At the RPBE on rescaled rev-vdW-DF2 geometries level, the Si/Ti-terminated (131) surface of C54-type TiSi₂ containing one Hf-on-Ti point defect 4.6 Å deep (lattice parameters a < b < c) (remark: the same calculation in rev-vdW-DF2 missed its lab check on pure metals) shows a Hf_Ti defect formation energy with chemical potentials from solid Hf and solid Ti of 0.33 eV.
At the DFT-HSE06 level, interstitial H in amorphous In2O3 (in cells of 150 atoms) (N = 150 atoms, sample 2) (remark: a learned potential made the glass; the activation energy is too high, to judge by measurements on In-Ga-Zn oxides) shows a percolation barrier for migration, referenced to the deepest site, charge +1 of 1.43 eV.
According to PBE0-D3(BJ)//ωB97X-D3(BJ), the protolysis reaction Co(CH₂CHCH₂)(CO)₃(g) + HN(CH₃)₂(g) → Co(N(CH₃)₂)(CO)₃(g) + CH₃CHCH₂(g) (remark: the same calculation in ωB97M-V missed its lab check on activation energies) has an activation enthalpy at 298 K relative to the separated reactants on the triplet surface of 119.4 kJ mol⁻¹.
At the HISS level, an O vacancy near the interface of amorphous SiO2 on monolayer MoS2 (3.5 Å into the amorphous SiO2 from interface 2, at a site bonded to 2 Si) (remark: one site in one model; one charge is only metastable; includes a wider rearrangement of the stack; not converged with the cell's size; the same calculation in HSE06 missed its lab check) shows a trap level Et(+1/0) measured from EV of the MoS₂ monolayer of -0.02 eV.
According to HSE06-D3(BJ)//r2SCAN+rVV10, the reaction O-H* + InMe3 → O-InMe2* + CH4 (first ligand exchange) on 4H-SiC(0001), with one OH on each top Si atom (0.98 nm² cell) (remark: not checked against measurements; on the hexagonally stacked one of this polytype's two terraces) has a reactant Ead (negative for exothermic adsorption) of -0.72 eV, an energy of the separated products relative to the separated reactants of -1.68 eV, an energy change on going from infinitely separated reactants to surface-bound products, before any desorb of -1.87 eV and a gaseous product desorption energy of 0.18 eV.
According to rev-vdW-DF2, Rh(CH2CHCHCH2)Cp adsorbed on Rh(211) precovered with 1.7 (Cp) per nm² (simulation cell of 1.78 nm² in the surface plane) (remark: the search may have missed a lower arrangement of the layer) has a shortest Rh(adsorbate)–Rh(surface) bond length of 2.62 Å, a d_min(C–Rh), adsorbate C to surface Rh of 2.12 Å, a max. C-C bond length (adsorbate) of 1.47 Å and a longest Rh–C bond in the adsorbed species of 2.32 Å.
At the ωB97M-V/C-PCM//B3LYP-D4 level, H₃PO₄ attack on a MoO₂(OH)-OMoO₂OH cluster representing MoO₃ with Mo–O bond rupture in aqueous medium (explicit solvation +1 H₂O, etchant 1 mol·L⁻¹, initial binding of the incoming group at the metal) (remark: this method missed its lab check; includes the metal's uptake of water; the metal may hold too few waters; forms with a further bridge, which can be much lower, were left out) shows a ΔG_TS1 relative to the sum of the isolated reactants (Mo–O bond making, T = 25 °C) of -9.2 kJ mol⁻¹, a free energy at 25 °C of the intermediate with the bond unbroken and a new non-aqua ligand on the metal centre, relative to the isolated reactants of -32.7 kJ mol⁻¹, a Gibbs free energy of TS2 (Mo–O bond cleavage with H transfer) relative to the separated reactants at 25 °C of 9.0 kJ mol⁻¹ and a G_rel of the product complex (25 °C, reference: infinitely separated reactants) of 15.6 kJ mol⁻¹.
At the HISS level, interstitial H near the interface of Al2O3 on 4H-SiC(0001) (0.4 Å into the amorphous Al2O3 from interface 2, the C face, (000-1), of 4H-SiC against Al2O3, bonded to 1 C at charge +1, bonded to 1 C at charge -1, Fermi level at the VBM of 4H-SiC, against H2 molecules) (remark: one site in one model; not checked against measurements) shows a formation energy of the defect with charge q = +1 of -1.78 eV.
According to PBEsol on HSE06 geometries, Ga on Si's site next to Ge on Si's site in alpha-quartz SiO2 (P3221) (charge +1, spin 1, about C1 symmetry, nucleus: O with 1 Si at 1.61 Å and 1 Ga at 1.74 Å, 2.82 Å from the atom with the most spin) (remark: not a gapped ground state in this method) has an isotropic part of the ¹⁷O hyperfine tensor of -2.79 MHz, an anisotropic ¹⁷O hyperfine coupling constant b (A∥ = a + 2b) of 6.52 MHz, a ¹⁷O quadrupole coupling constant of -4.43 MHz and a spin density integrated over the atom's Voronoi cell of 0.163 electrons.
According to ωB97M-V//ωB97X-D3(BJ), the gas-phase dissociation Sn(OH)(iPr-amd) → Sn(OH) + iPr-amd (iPr-amd: N,N'-diisopropylacetamidinato) (remark: not checked against measurements) has a 0 K bond dissociation energy of 3.58 eV.
At the TASK on r2SCAN geometries level, Nb-doped MgZnO₂ (Pmc2₁), 6.25% Nb_Mg, 1.3×10²¹ cm⁻³ (ordered alloy, periodically repeated neutral dopants, lattice constants fixed at the undoped r2SCAN values, no SOC) (remark: not checked against measurements) shows a height of the Fermi level above the conduction band bottom of 1.000 eV.
At the HSE06 ΔSCF level, an In atom (bonded to 4 O at 2.16 to 2.34 Å and 1 Ga at 2.77 Å; 1.9 Å from the defect's centre; 6.3 Å into the amorphous InGaZnO4 from the other interface) at an O vacancy (charge 0; 6.3 Å into the amorphous InGaZnO4 from the interface) in a stack of amorphous HfO2 on amorphous InGaZnO4 (remark: atoms' shifts narrowly missed their lab check; one small model of the interface; includes a wider rearrangement of the stack) shows an In 3d core-level shift relative to the same atom in the defect-free structure of -0.10 eV.